Calculations on TaVO4 [#65] with PBE yield a D(E) averaged from about 0.4 eV below to about 0.4 eV above EF of 0.444 states/eV per atom, an electron spin polarization in an energy window around EF of 96.65 % and a largest atomic spin magnetic moment of 2.051 Bohr magnetons.
Calculations on Heusler LuAu2In with WC yield a D(E) averaged from about 0.4 eV below to about 0.4 eV above EF of 0.374 states/eV per atom.
Calculations on Sr2TiNbO6 [#87] with PBEsol yield a D(E) averaged from about 0.4 eV below to about 0.4 eV above EF of 0.213 states/eV per atom.
Calculations on P_S (site 1 of 3) in TaMoS3Se [#156] (1/12 substitution) with PBE+D3(BJ) yield a D(E) averaged from about 0.4 eV below to about 0.4 eV above EF of 0.366 states/eV per atom.